- cubic gallium arsenide, silicon-vacancy pair (Si_{Ga}–Va_{Ga}), charge 0, spin 1, about C1 symmetry, nucleus: As with 1 Si at 2.36 Å and 2 Ga at 2.46 to 2.48 Å, 3.9 Å from the atom with the most spin: r2SCAN on HSE06 geometries (remark: the ground state is unsure; rough, as it's sensitive to the k-mesh; the isotropic part lacks core polarization; in a test radical the isotropic part was over 25% off the all-electron value) isotropic part of the ⁷⁵As hyperfine interaction 67.1 MHz, b(⁷⁵As) (anisotropic hf term, A∥ = a + 2b) 9.41 MHz